Computed values

Calculations on the (10-10) surface of Hf3Cu4Si2 (P-62m) (16.2 Å film) with DFT-PBEsol yield an average DOS within approximately ±0.2 eV of the Fermi level of 0.489 states/eV per atom.
With OFR2, we obtain for monoclinic AgInSn<sub>3</sub> (C2/m, monoclinic) an average DOS within approximately ±0.2 eV of the Fermi level of 0.462 states/eV per atom.
With HISS, we obtain for the (010) surface of Ni3AgSn3 (Cm) (10.2 Å film) an average DOS within approximately ±0.2 eV of the Fermi level of 0.394 states/eV per atom.
With MS1, we obtain for orthorhombic V<sub>2</sub>Ru (Cmcm, orthorhombic) an average DOS within approximately ±0.2 eV of the Fermi level of 0.620 states/eV per atom.
With DFT-HSE06, we obtain for the (100) facet of monoclinic Fe<sub>4</sub>Pt<sub>3</sub>Pd<sub>2</sub> (C2/m, monoclinic) (8.0-Å-thick slab) an average DOS within approximately ±0.2 eV of the Fermi level of 0.331 states/eV per atom and a max. atomic spin moment m<sub>s</sub> of 3.568 μB.
Calculations on the (001) facet of orthorhombic VCoSi (Pnma, orthorhombic) (13.5-Å-thick slab) with BLYP yield an average DOS within approximately ±0.2 eV of the Fermi level of 0.942 states/eV per atom.
Calculations on the (010) facet of orthorhombic TaW<sub>3</sub>Mo<sub>4</sub> (Immm, orthorhombic) (11.2-Å-thick slab) with r²SCAN+SOC yield an average DOS within approximately ±0.2 eV of the Fermi level of 0.602 states/eV per atom.
Calculations on a slab cut parallel to the (010) plane of ZrTaC<sub>2</sub> (~9 Å thick) with DFT-r2SCAN yield an average DOS within approximately ±0.2 eV of the Fermi level of 0.187 states/eV per atom.
Calculations on the (111) surface of AuAg3In8 (Pm-3m) (3.8 Å film) with DFT-PBEsol (remark: doubtful) yield an average DOS within approximately ±0.2 eV of the Fermi level of 0.572 states/eV per atom.
With PBEsol+SOC, we obtain for the (100) surface of CaIrCoSi2 (I-4m2) (4.0 Å film) an average DOS within approximately ±0.2 eV of the Fermi level of 0.897 states/eV per atom, a max. atomic spin moment m<sub>s</sub> of 0.479 μB and a maximum absolute local orbital moment of 0.025 μB.
Calculations on the (001) facet of orthorhombic Ta<sub>2</sub>WMn (Pmma, orthorhombic) (8.8-Å-thick slab) with r²SCAN+rVV10 yield an average DOS within approximately ±0.2 eV of the Fermi level of 0.690 states/eV per atom.
With vdW-DF3-opt2, we obtain for the (10-10) surface of Sc3AgAl3Ge2 (P-62m) (17.5 Å film) an average DOS within approximately ±0.2 eV of the Fermi level of 0.525 states/eV per atom.